Simulation summary

We ran HSE on ZnRuTaO6 in P42nm and found that its calculated minimum direct band gap is 2.21 eV.